Computed values

With LAK ΔSCF on r2SCAN geometries, we obtain for a Zn atom (neighbours O at 1.85, 1.90 and 1.94 Å; nearest metal Ga at 2.99 Å; 2.65 Å from the defect) at interstitial H (charge +1; as a hydroxyl; nearest metals Ga at 2.4 Å, Zn at 2.5 Å, Zn at 2.7 Å, Zn at 2.7 Å and Zn at 3.2 Å) in low-density non-crystalline InGaZnO4 (mass density 4.75 g/cm³) (remark: not checked against measurements; a learned potential made the glass; without the cell's charged background, about 0.2 eV higher per unit of positive charge) a zinc 2p core-level binding energy minus its mean value in the film without defects of 0.90 eV.
With DFT (LDA), we obtain for rutile TiO2 ((100) film clamped to the lattice of MoO2, space group C2, the ideal rutile cell's axes) (remark: not checked against measurements; one mode may be slightly unstable) a unit-cell edge length a of 4.497 Å, a unit-cell edge length b of 4.814 Å, a c-axis length of 2.758 Å and a volume per formula unit of 29.85 Å3.
With DFT-r2SCAN, we obtain for Al_Hf in the TiN(001)–m-HfO2(010)–TiN(001) capacitor stack (8.5 Å from the electrode's outer plane at interface 1, in the monoclinic HfO2, at a site bonded to 7 O, 9.4×10¹³ per cm²) (remark: one site in one model; not checked against measurements) a ΔH_f at the electrode Fermi level vs. fcc Al and hcp Hf of 1.56 eV.
With rev-vdW-DF2, we obtain for the reaction Ti(N(CH3)2)2Cl* → Ti(N(CH3)2)2* + Cl* on Si-terminated C54-TiSi2(111) (remark: this method missed its lab check) a forward activation barrier from the adsorbed reactant of 0.65 eV.
With DFT-PBEsol, we obtain for the band of the C-H stretch of CH2 bonded to C and N (the 2nd highest in wavenumber of 3 such; 3 modes per cell) at the reacting site after the step Hf(NEtMe)4 → Hf(NEtMe)3* + NEtMe* on bare (0001) facet of β-phase Si3N4 (1.5 nm² cell) (remark: the product may have lower forms) a mean bond distance of the stretching bonds of 1.107 Å.
With DFT-HSE06, we obtain for an O vacancy near the interface of amorphous Al2O3 on amorphous InGaZn4O7 (0.4 Å into the amorphous Al2O3 from interface 2, at a site bonded to 2 Al + 1 In) (remark: one site in one model; one charge is only metastable; a nearby site is lower; a lower state of another sort isn't counted; includes a wider rearrangement of the stack; not converged with the cell's size; an unsure charge correction; a lower structure may be missing; this method missed its lab check) a trap energy E_T − E_V for the +2/0 transition, with respect to the a-Al2O3 valence band of 3.15 eV and a thermodynamic transition level (+2/0), energy below the conduction band minimum of amorphous Al2O3 of 2.29 eV.
With DFT-PBEsol, we obtain for P42/nmc Hf0.5Zr0.5O2 containing 3.12 cation% La, 3.12 cation% Al and compensating vacancies on 1.56% of O sites (stress-free, one quasi-random Hf15Zr15LaAlO63 cell) (remark: the same calculation in r2SCAN+rVV10 missed its lab check; the tetragonal cell is distorted, and is tetragonal only on average; the cell is held, and may deform if free) a mean strain-clamped static permittivity, electronic plus ionic of 32.6, a lowest principal static κ at fixed strain of 27.1, an intermediate principal static κ at fixed strain of 30.4 and a largest principal low-frequency dielectric constant, clamped (fixed strain) of 40.1.
With RPBE//rev-vdW-DF2, we obtain for the bond-breaking step NH3* → NH2* + hydrogen adatom on molybdenum (110) with a preadsorbed CH2CHCH2 density of 1.8 nm⁻² (1.12 nm² cell) (remark: not checked against measurements) an energy of reaction with all species adsorbed separately of -0.85 eV.
With DFT-r2SCAN, we obtain for Bi-doped 3C-SiC (F-43m) with 3.12% of the Si sites substituted (1.5×10²¹ cm⁻³) (periodic array of neutral dopants, at the undoped r2SCAN lattice, site symmetry -43m) (remark: not checked against measurements) an average first-shell distance around bismuth of 2.135 Å, a deviation of the bismuth position from the ideal site of 0.00 Å and a mean nearest-neighbour distance at the substitution site in the pristine host of 1.887 Å.
Calculations on the reaction Hf(NMe2)4 → Hf(NMe2)3* + NMe2* (Hf(NMe2)4 = tetrakis(dimethylamido)hafnium) at a full inhibitor layer of benzotriazole (bound by benzotriazole → C6H5N3*; 1.9 per nm²) on bare Ru(0001) (1.57 nm² cell, gas at 10 Pa) with transition-state theory on r2SCAN+rVV10 (remark: not checked against measurements; an unconfirmed saddle; the product can fall back, so it assumes a further step that takes 1 s; with estimated vibrations) yield a log10 of net reaction events per site per second at 150 °C, disregarding competing reactions of 0.0, a log10 of net reaction events per site per second at 250 °C, disregarding competing reactions of -3.8 and a log10 of net reaction events per site per second at 350 °C, disregarding competing reactions of -6.4.
Calculations on the reaction RuO4 → RuO3* + O* at a full inhibitor layer of benzenethiol (bound by PhSH → C6H5S* + ½ H2; 2.8 per nm²), less one molecule per cell, on clean TiN(100) (1.78 nm² cell) with rev-vdW-DF2//r2SCAN+rVV10 (remark: not checked against measurements; other bonds change too; the inhibitors move aside, over an unknown barrier) yield a reaction energy to the adsorbed products, relative to the separated reactants of -6.60 eV.
Calculations on Ge-substituted anatase TiO2 (7 Ge on Ti sites per 8 formula units) (one quasi-random cell, stress-free, space group P-42m, the ideal anatase cell's axes a ≤ b) with DFT (LDA) (remark: not checked against measurements) yield a unit-cell edge length a of 3.686 Å, a unit-cell edge length b of 3.686 Å, a c-axis length of 9.149 Å and a volume per formula unit of 31.08 Å3.